Simulation summary

[TM] Zr3S5Se in P3m1 (remark: doubtful: the gap is so narrow that the bands may be crossed or inverted): theoretical band gap = 0.13 eV
[LDA (VWN)] ordered ZnS0.5Se0.5 in Cm: theoretical smallest direct gap = 1.470 eV
[PET-OMat-S (machine-learned potential)] Hf3FeNi2 in P4/mmm: formation energy = -0.39 eV per atom
[r2SCAN] FeCo3Si2 in Cm, Cm ordering, 38% unlike pairs (remark: doubtful: the cell isn't fully relaxed): magnetic moment = 0.99 μB per atom
[PET-OMAD-S (machine-learned potential)] La4Bi3Te in P2/c (remark: doubtful: it relaxed to a cell whose proportions differ from the given one's by over 8%): formation energy = -1.02 eV per atom
[HSE06] BaZnSi in P63/mmc: density of states within about 0.2 eV of the Fermi level = 0.140 states/eV per atom
[PBEsol] Na2GeN2 in C2/m: volume = 16.2 Å³ per atom
[r2SCAN] Ba3C in Cmme: volume = 41.6 Å³ per atom
[GW (G₀W₀@PBEsol)] CaCdC2O6 in R-3, lattice parameters set to CaMgC2O6 values: theoretical smallest direct gap = 7.612 eV
[r2SCAN] MnB2GeO6 in R-3, collinear AFM, moments changing sign from one (10-10) plane to the next: theoretical band gap = 3.36 eV
[r2SCAN] Ti3MoSi4 in Pm, biaxial ε_∥ = -3%, (001) plane: longest distance from Ti to its first shell of neighbours = 2.762 Å, strain normal to the (001) plane = 3.212 %
[BLYP] RhN2 in Pnnm, -0.8% [010] uniaxial strain: theoretical band gap = 0.00 eV
[MS1] Hf2CrSi2 in C2/m, ferromagnetic configuration: magnetic moment = 0.33 μB per atom
[PBEsol] RhCo3O in Pm-3m: magnetic moment = 1.12 μB per atom
[rigid-ion Morse (force field)] LiAlSn2O6 in Pmm2: lowest optical phonon at the zone centre (negative if imaginary) = -293.3 cm⁻¹
[HSE12s] TaFeB in Cmcm, under 8 GPa pressure: magnetic moment = 0.82 μB per atom